First-principles data

* Ni5Ir (C2/m, monoclinic): r2SCAN mean Bader basin volume (Ni) 10.4 Å³, mean Bader basin volume (Ir) 16.0 Å³
* ordered Hf0.25Zr0.75O2 (P-1, triclinic): r2SCAN mean Bader basin volume (Hf) 9.9 Å³, mean Bader basin volume (Zr) 10.0 Å³, mean Bader basin volume (O) 12.6 Å³
* C6H14Cl2N2O2Pt (Pc, monoclinic): r2SCAN+rVV10 mean Bader basin volume (N) 10.3 Å³, mean Bader basin volume (H) 5.7 Å³, mean Bader basin volume (Pt) 21.3 Å³, mean Bader basin volume (C) 9.1 Å³, mean Bader basin volume (O) 15.9 Å³, mean Bader basin volume (Cl) 29.5 Å³
* NaBeCl3 (P-1, triclinic): r2SCAN+rVV10 mean Bader basin volume (Na) 10.0 Å³, mean Bader basin volume (Be) 1.8 Å³, mean Bader basin volume (Cl) 34.1 Å³
* ScPdAg (Cmcm, orthorhombic): r2SCAN mean Bader basin volume (Sc) 10.7 Å³, mean Bader basin volume (Pd) 22.4 Å³, mean Bader basin volume (Ag) 19.4 Å³
* V3Mo7 (C2/m, monoclinic): r2SCAN mean Bader basin volume (V) 10.7 Å³, mean Bader basin volume (Mo) 16.6 Å³
* Co2Sb3 (R-3c): r2SCAN mean Bader basin volume (Co) 13.0 Å³, mean Bader basin volume (Sb) 23.2 Å³
* Ba2RhZn (P21/m, monoclinic): r2SCAN mean Bader basin volume (Ba) 33.8 Å³, mean Bader basin volume (Rh) 35.5 Å³, mean Bader basin volume (Zn) 29.2 Å³